| Formula | Symmetry | Method | Remark | Mixing energy relative to Mg5Ag6Pb and Mg5Ag6Cd in the Immm structure [meV per atom] |
|---|---|---|---|---|
| Mg10Ag12CdPb | C2/m | DFT-LDA | doubtful: it includes the strain energy of another functional's geometry | 0.143 |